rev-vdW-DF2 on r2SCAN+rVV10 geometries run on In2O3 (amorphous), reaction In-O + CH3OH → In-OCH3 + H-O of one molecule with one In-O bond, a 2.12-Å bond chosen so that the product is low in energy, with 6 O on the attacked In and 4 In on the leaving O at 94°, 94° and 115° to the bond (remark: the same calculation in r2SCAN+rVV10 missed its lab check on reaction energies; a learned potential made the glass; other bonds change too; the search is unsure in glasses with a metal; the molecule splits at another bond first; the attacked bond doesn't fully break) finished: Δ_rE relative to the infinitely separated molecule and glass, negative if exoergic = 1.12 eV
r2SCAN+rVV10//rev-vdW-DF2 run on reaction SiH2Cl2* → SiH2Cl* + Cl* on Si-terminated MnP-type RhSi(011) (axes b < a < c) precovered with 4.4 CH2CHCH2 per nm², supercell area of 1.58 nm² (remark: not checked against measurements; the layer rearranges into a higher form than its reference, and a lower one may exist) finished: energy of reaction with all species adsorbed separately = -0.19 eV
PBE0-D3(BJ) on r2SCAN+rVV10 geometries run on amorphous Zr2Al2O7, reaction Al-O + HCl → Al-Cl + H-O of one molecule with one Al-O bond, at one 1.81 Å bond picked as typical, with the attacked Al bonded to 5 O, and the leaving O to 1 Al and 2 Zr at angles of 101° and 125° to the bond (remark: the same calculation in r2SCAN+rVV10 missed its lab check on reaction energies; a learned potential made the glass; other bonds change too; the search is unsure in glasses with a metal; the molecule falls apart with no barrier; the attacked bond doesn't fully break) finished: Δ_rE relative to the infinitely separated molecule and glass, negative if exoergic = 1.37 eV
r2SCAN+rVV10//rev-vdW-DF2 run on reaction SiF2N(CH3)2* → N(CH3)2* + SiF2* on Si/Ti-terminated C54-TiSi2(131) (axes a < b < c) (remark: not checked against measurements) finished: energy of reaction with all species adsorbed separately = 0.38 eV
rev-vdW-DF2//r2SCAN+rVV10 run on dimerized diamond(100)-(2×1) surface with a full monolayer of H, one per dimer atom, etch step (*C)2(*CH)CH + I(g) → (*C)2(*CH)C• + HI(g) (I• taking H), 1.01 nm² supercell (remark: not checked against measurements; without the halogen atom's spin-orbit coupling) finished: reaction energy at infinite separation of both reactants and products = 1.19 eV
optB88-vdW//rev-vdW-DF2 run on elementary step cyclo[CH(O)CHCH2CH2CHCH]* → 1,3-CHD* + O* over Rh(100), chd: 1,3-cyclohexadiene (remark: not checked against measurements) finished: energy of reaction with all species adsorbed separately = -0.60 eV
optB88-vdW//rev-vdW-DF2 run on surface step Mo(CO)2* → Mo(CO)* + CO* on molybdenum/silicon-terminated tetragonal MoSi2(110) (remark: this method puts whole depositions too far uphill) finished: energy of reaction with all species adsorbed separately = 0.37 eV
RPBE//r2SCAN+rVV10 run on Ta(110) with 3.3 Cl per nm² on its terrace, etch step *TaCl2 + *Cl → TaCl3(g) (the Ta is an adatom, and takes Cl from the terrace), 1.23 nm² cell (remark: not checked against measurements) finished: E(adsorbed product, lowest form found) − E(reactant state) = 0.41 eV
optB88-vdW//rev-vdW-DF2 run on SiH2I2(ad) → SiHI2(ad) + H(ad) on NiSi(111) (Ni/Si-terminated) with dmap precoverage 1.9 nm⁻², 1.54 nm² cell, dmap: 1-dimethylamino-2-propoxide (remark: not checked against measurements; the layer rearranges into a lower form than its reference; the layer has a lower arrangement that the search missed) finished: energy of reaction with all species adsorbed separately = -1.14 eV
optB88-vdW//rev-vdW-DF2 run on reaction AlCpCl2* → AlCpCl* + Cl* on Al-terminated Ni2Al3(10-11) (remark: this method puts whole depositions too far uphill) finished: energy of reaction with all species adsorbed separately = -0.09 eV
rev-vdW-DF2 on r2SCAN+rVV10 geometries run on silicon-rich hydrogenated amorphous silicon nitride (SiN:H) with 13% H (modelled as Si52N56H16), reaction Si-N + HBr → Si-Br + H-N of one molecule with one Si-N bond, at one 1.73 Å bond picked as typical, with the attacked Si bonded to 1 H and 3 N, and the leaving N to 1 H and 2 Si at angles of 107° and 149° to the bond (remark: the same calculation in r2SCAN+rVV10 missed its lab check on reaction energies; the glass is a bond-switching model; the molecule falls apart with no barrier; the attacked bond doesn't fully break) finished: Δ_rE relative to the infinitely separated molecule and glass, negative if exoergic = -0.03 eV
r2SCAN+rVV10//rev-vdW-DF2 run on AlH2(CH3)(a) → AlH(CH3)(a) + H(a) on the Al-terminated (100) face of NiAl (remark: this method puts whole depositions too far uphill) finished: energy of reaction with all species adsorbed separately = -0.11 eV
HSE06-D3(BJ)//r2SCAN+rVV10 run on otherwise H-covered InN(0001)-2×2 with N adatoms, reaction CH3* + H* → CH4(g) (recombinative desorption) at an adatom and the nearest rest atom (N-CH3 and In-H), 1.30 nm² cell (remark: not checked against measurements) finished: reaction energy to the adsorbed products, before desorption = 1.44 eV
optB88-vdW//rev-vdW-DF2 run on Ni(CO)2(ads) → Ni(CO)(ads) + CO(ads) on NiSi2(111) (Si termination, Ni precoverage 15.6 nm⁻²), supercell area of 1.15 nm² (remark: this method puts whole depositions too far uphill) finished: energy of reaction with all species adsorbed separately = 0.17 eV
ωB97M-V//r2SCAN+rVV10 run on SnF4(001), ligand transfer F* + BCl3 → Cl* + BFCl2, which hands Cl to a top Sn atom (originally bonded to 6 F; already with 2 Cl in place of as many F), 1.65 nm² supercell (remark: not checked against measurements; a state may be metastable) finished: energy of the separated products relative to the separated reactants, in the most stable surface configuration found = -0.40 eV
RPBE//rev-vdW-DF2 run on N2O* → NO* + N* on Ru(0001) precovered with 1.3 dmbd nm⁻², 1.59 nm² cell, dmbd: 2,3-dimethylbutadiene (remark: not checked against measurements) finished: energy of reaction with all species adsorbed separately = -2.24 eV